Task: estimate the harmonic transition-state theory on optB88-vdW//rev-vdW-DF2 result for the reaction BF3* → BF2* + F* on Mo(321) (remark: the same calculation in rev-vdW-DF2 missed its lab check on barriers).
Answer: decadic logarithm of the forward rate coefficient in s⁻¹ at 200 °C 10.9, decadic logarithm of the forward rate coefficient in s⁻¹ at 300 °C 11.2, decadic logarithm of the forward rate coefficient in s⁻¹ at 400 °C 11.5, log10 of the reverse rate constant in s⁻¹ at 300 °C, per site at unit coverages 5.4 and log₁₀ of the surface reaction probability per collision from the gas phase at 300 °C 0.0

Q: What does harmonic transition-state theory on optB88-vdW//rev-vdW-DF2 give for the reaction cymene* + O* → cyclo[C(C(CH3)2)CHCHC(CH3)CHCH]* + OH* on Ru(0001) (cymene: p-cymene) (remark: the same calculation in rev-vdW-DF2 missed its lab check on barriers)?
A: The log10 of the site-normalized forward rate constant in s⁻¹ at unit coverages, 200 °C is -0.2, the log10 of the site-normalized forward rate constant in s⁻¹ at unit coverages, 300 °C is 2.2, the log10 of the site-normalized forward rate constant in s⁻¹ at unit coverages, 400 °C is 3.9 and the log10 of the reverse rate constant in s⁻¹ at 300 °C, per site at unit coverages is 3.1.